First-principles data

Within r2SCAN+rVV10, C12H24N6O6S4 [P-1] is found to have a VB1–VB2 splitting of 0.31 eV.